Q: What does hybrid DFT (HSE06) give for Ga on Al's site near the interface of Al2O3 on GaN(0001) (4.9 Å into the amorphous Al2O3 from interface 2, the N face, (000-1), of GaN against Al2O3, at a site bonded to 5 O) (remark: one site in one model; one charge is only metastable; includes a wider rearrangement of the stack; not converged with the cell's size; this method missed its lab check)?
A: The thermodynamic charge transition level ε(0/-2) referenced to the GaN valence band maximum is 4.30 eV, the EC − Et (0/-2, GaN) is -1.09 eV, the Et − Ev (0/-2), a-Al₂O₃ is 5.23 eV, the trap level (0/-2) below EC of a-Al₂O₃ is 0.20 eV, the thermodynamic charge transition level ε(-1/-2) referenced to the GaN valence band maximum is 3.36 eV and the EC − Et (-1/-2, GaN) is -0.15 eV.

Q: What does HISS give for an O vacancy with added H near the interface of SiO2 on the polar faces of GaN (2.5 Å into the amorphous SiO2 from interface 1, the Ga face, (0001), of GaN against SiO2) (remark: one site in one model; a metastable level in HSE06; the passivant doesn't stay bonded at the defect; the defect moves or rebonds away from this site; the same calculation in HSE06 missed its lab check)?
A: The thermodynamic charge transition level ε(+3/+2) referenced to the GaN valence band maximum is 2.98 eV.

Task: estimate the DFT (r2SCAN) result for Ga_Si near the Si₃N₄/GaN polar-face interfaces (5.6 Å deep in a-Si₃N₄ on Ga-face GaN (0001), interface 1, 4 N neighbours) (remark: one site in one model; a metastable level in HSE06; the glass itself may hold the carrier; includes a wider rearrangement of the stack; involves a charge at which the stack's own anions bond to each other; its depth differs with its charge; the same calculation in HSE06 missed its lab check).
Answer: thermodynamic charge transition level ε(+1/0) referenced to the GaN valence band maximum 0.91 eV

Task: estimate the DFT (r2SCAN) result for a near-interface H_i at the GaN(0001)/HfO₂ interface (in the GaN layer, 2.5 Å from its Ga-polar (0001) boundary with HfO₂ (interface 1), +1 state bonded to 1 N, -1 state to 3 Ga) (remark: one site in one model; one charge is only metastable; the same calculation in HSE06 missed its lab check).
Answer: thermodynamic charge transition level ε(+1/0) referenced to the GaN valence band maximum 3.11 eV

Q: What does DFT (r2SCAN) give for a Ga vacancy near the interface of pseudomorphic Al0.25Ga0.75N on GaN(0001) (3.6 Å into the GaN from interface 1, the Ga face, (0001), of GaN against Al0.25Ga0.75N, at a site bonded to 4 N) (remark: one site in one model; one charge is only metastable; the defect moves or rebonds away from this site; includes a wider rearrangement of the stack; the same calculation in HSE06 missed its lab check)?
A: The thermodynamic charge transition level ε(+4/+3) referenced to the GaN valence band maximum is -0.42 eV.